* Li3Pt [Fm-3m]: DFT-PBE volume 14 Å³ per atom
* PtNi3Ge2Si2 [Pm], +3.6% biaxial strain in the (100) plane: DFT-PBEsol volume 14 Å³ per atom
* ZnCdS$_{2}$ [P4/mmm]: PET-MAD-S 1.6 (machine-learned potential) volume 18 Å³ per atom
* Sr$_{3}$O$_{2}$Se [P-3m1]: DFT-PBEsol volume 21 Å³ per atom